First-principles data

crystal, symmetry, theory, calculated least direct gap [eV]
YBi2O4I, P4/mmm, HSE06, 2.67
rhombohedral LiCdF3 (lithium cadmium fluoride), #161, HSE06, 5.91